DFT results

Formula  Functional  Shortest Mo–Si bond length between adsorbate and surface [Å]  Shortest Mo(adsorbate)–Mo(surface) bond length [Å]  Shortest C–Mo bond length between adsorbate and surface [Å]  Shortest C–Si bond length between adsorbate and surface [Å]  Shortest O–Mo bond length between adsorbate and surface [Å]  Longest Mo-C bond length in the adsorbate [Å]
Mo(CO)3/MoSi2(110) (tetragonal phase, Mo/Si-terminated)  rev-vdW-DF2  2.46  2.92  1.98  2.43  2.42  2.17